According to PBE+D3(BJ), ordered PtS<sub>0.5</sub>Se<sub>1.5</sub> in P2/m, monoclinic has a lattice parameter a of 6.447 Å, a unit-cell parameter b of 3.721 Å, a c-axis lattice parameter of 9.598 Å, a mass density of 9.508 g/cm^3, a mean NN distance of 2.466 Å and a β angle of the conventional unit cell of 90.45 degrees.